Calculated properties

According to optB88-vdW//rev-vdW-DF2, the reaction Al(N(CH3)2)(Cp)* → Al(Cp)* + N(CH3)2* on Al/Rh-terminated RhAl(110) (remark: this method puts whole depositions too far uphill) has an energy change of the surface reaction, each species adsorbed on its own of 0.08 eV.
According to r²SCAN-D4//ωB97X-D3(BJ), the gas-phase dissociative electron attachment e⁻ + Hf(NHMe)4 → Hf(NHMe)3⁻ + NHMe (remark: not checked against measurements) has a thermodynamic threshold (T = 0 K) of 3.92 eV.
According to hybrid DFT (HSE06), Zr2Ga (I4/mcm) (r2SCAN structure) has a ρλ along the a axis at constant λ of 15.4 ×10⁻¹⁶ Ω m², a ρ₀λ product along c (constant mean free path approximation) of 9.07 ×10⁻¹⁶ Ω m² and a resistivity-mean free path product ρλ in the constant-λ approximation (from the orientationally averaged conductivity) of 12.5 ×10⁻¹⁶ Ω m².
At the DFT (r2SCAN) level, O vacancy in the vicinity of the a-InGa3Zn2O8/a-HfO2 interface (0.1 Å into the amorphous HfO2 from interface 2, total charge +2, reaction: H in the O vacancy + H on a nearby anion → the vacancy + H2) (remark: one path at one site in one model; the reactants have a lower arrangement; only H's modes are counted; not checked against measurements) shows a ZPE(TS) − ZPE(initial state), H isotope of -0.121 eV, a change in forward barrier height due to zero-point energy, deuterated of -0.085 eV, a ΔZPE of the reverse barrier with hydrogen of -0.054 eV, a change in reverse barrier height due to zero-point energy, D case of -0.038 eV, a zero-point vibrational energy (ZPVE) correction to the energy of reaction, with H of -0.066 eV and a reaction-energy shift from zero-point motion for ²H of -0.047 eV.
According to rev-vdW-DF2, BF2 on Mo(110) has an adsorbate net charge from Bader charge analysis of -0.52 e, a ΔΦ upon adsorption (1 adsorbate per 1.12 nm²) of 0.21 eV and a maximum harmonic vibrational wavenumber of the adsorbate of 1182 cm-1.
According to binary-encounter-Bethe (BEB) theory on Hartree-Fock orbitals with an ωB97M-V threshold, gaseous SiF3O (name: trifluorosiloxy radical) (remark: not checked against measurements) has a total EI cross section (15 eV) of 0.0275 Å², a total EI cross section (20 eV) of 0.315 Å², a total EI cross section (30 eV) of 2.06 Å², a total EI cross section (50 eV) of 4.21 Å², a total EI cross section (70 eV) of 5.21 Å² and a total EI cross section (100 eV) of 5.74 Å².
According to r²SCAN ΔSCF on r²SCAN+rVV10 geometries, an O atom (bonded to C, and to Ru of the surface; one of 2 alike) of intact adsorbed CoCp(CO)2 on clean (0001) surface of ruthenium (coverage 0.99 per nm²) (remark: not checked against measurements; at best metastable, as a reacted form is lower) has a core-level O 1s binding-energy shift (relative to O bonded to C in gaseous CoCp(CO)2, after adding the adsorbate-free surface's work function) of -3.24 eV, an initial-state part of the O 1s shift (relative to O bonded to C in gaseous CoCp(CO)2, after adding the adsorbate-free surface's work function) of 0.02 eV and a final-state (screening) part of the O 1s shift (relative to O bonded to C in gaseous CoCp(CO)2, after adding the adsorbate-free surface's work function) of -3.26 eV.
At the HISS level, H interstitial in amorphous Ga-Zn-O (Ga:Zn = 1:1) (162-atom sample no. 7, Fermi level at the conduction band minimum, against ½H2) (remark: a learned potential made the glass; the activation energy is too high, to judge by measurements) shows an E_f + E_m (lowest formation energy, long-range migration barrier), q = +1 of 1.36 eV.